Crystal, Space group, Method, Theoretical electronic band gap [eV]
Ag2 Al1 Ge1 Se4, "I4̄, No. 82", r2SCAN+rVV10, 0.00
Ag3 Ge3 P6 Sn2, "I4̄3m, No. 217", GW (G₀W₀@r2SCAN), 0.57